First-principles data

Calculations on the (010) surface of PtSnTe (Pca21) (ending in Te over Pt) with r2SCAN meta-GGA yield a tensile surface stress averaged over directions of 0.2 N/m. With r2SCAN meta-GGA, we obtain for In6IrSr (011) (Pmma, no. 51) (terminated by Sr (out of SrIn2) over In, In, 2 In (out of SrIn2) and Ir) an outer atoms move out from slab middle (Sr) of -0.42 Å. Calculations on V_F in BaZnBO3F (P-6, no. 174) with HSE06 hybrid DFT yield a transition level above valence band (+1/-1) of 4.03 eV and a transition level below conduction band (+1/-1) of 1.45 eV. Calculations on Li_i in 4H-SiC (in the growth that favours it most) with r2SCAN with HSE06 band edges yield a formation energy with Fermi level in mid gap of 1.43 eV. Calculations on N on S's site in BaZnSnS4 (Fdd2) (site 16b at 0.03 0.38 0.63) with r2SCAN+rVV10 with HSE06 band edges yield a unpaired electrons (charge +2) of 1, a unpaired electrons (charge 0) of 1 and a unpaired electrons (charge -1) of 0.00. Calculations on F_S in Ge4Se3S (P-1, no. 2) with DD-RSH-CAM yield a transition level above valence band (+1/-1) of 1.09 eV and a transition level below conduction band (+1/-1) of 0.36 eV. With DD-RSH-CAM, we obtain for Br_S in TaKS5 (P21/c, no. 14) (site 4e at 0.45 0.08 0.05) a transition level above valence band (+1/0) of 1.75 eV, a transition level below conduction band (+1/0) of 1.23 eV, a transition level above valence band (0/-1) of 1.90 eV and a transition level below conduction band (0/-1) of 1.08 eV. Calculations on chalcopyrite InCuS2 (001) (I-42d, no. 122) (terminated by half a layer of CuIn over 2 S, from the bulk band edges) with r2SCAN meta-GGA yield an ionization energy of 4.36 eV. In the lab, InCuS2 (I-42d) shows an ionisation energy of 5.05 eV. With r2SCAN meta-GGA, we obtain for Ba3NF3 (100) (P21/m, no. 11) (terminated by F over Ba) an outer atoms move out from slab middle (F) of -0.34 Å. With r2SCAN+rVV10, we obtain for PuOI (P4/nmm, no. 129) a layer electron affinity of 4.42 eV, a layer thickness between outermost nuclei of 6.10 Å, a layer strain when freed of -0.2 %, a layer spacing in the crystal of 9.19 Å and a shortest contact between layers of 4.20 Å. Calculations on Ni_Zn in ZnBaPF (P4/nmm, no. 129) with r2SCAN with HSE06 band edges yield a zero phonon line (electron capture at charge +1) of 0.87 eV, a relaxation energy (electron capture at charge +1) of 0.28 eV, a mean phonon energy (electron capture at charge +1) of 27 meV, a lower bound on the Huang Rhys factor (electron capture at charge +1) of 10.4, a classical barrier to nonradiative capture (electron capture at charge +1) of 0.31 eV and an emission peak if radiative (electron capture at charge +1) of 0.59 eV. With HSE06 hybrid DFT, we obtain for a C_Ga-Al_Ga pair in hexagonal GaN (remark: at or just beyond a band edge in HSE06) a transition level above valence band (+1/0) of 3.19 eV and a transition level below conduction band (+1/0) of 0.01 eV. With HSE06 hybrid DFT, we obtain for V_O in KBOF2 (P21/c, no. 14) (site 4e at 0.14 0.24 0.63) (remark: further charges may be stable) a transition level above valence band (+2/0) of 3.27 eV and a transition level below conduction band (+2/0) of 4.84 eV. Calculations on As on S's site in DyPS4 (I41/acd) (site 32g at 0.09 0.11 0.0) with HSE06 hybrid DFT (remark: 4f levels left out) yield a transition level above valence band (+3/+1) of 0.22 eV, a transition level below conduction band (+3/+1) of 2.99 eV, a transition level above valence band (+1/-1) of 1.71 eV and a transition level below conduction band (+1/-1) of 1.50 eV. With r2SCAN meta-GGA, we obtain for the (10-10) surface of C40 CrSi2 (P6222) (ending in 2 Si over Si) a work function of 4.60 eV. Experiment gives CrSi2 (C40, P6222) a work function of 3.9 eV. Calculations on H_i in CuSrSF (P4/nmm, no. 129) (in the growth that favours it most) with r2SCAN with HSE06 band edges yield a formation energy with Fermi level in mid gap of 2.41 eV.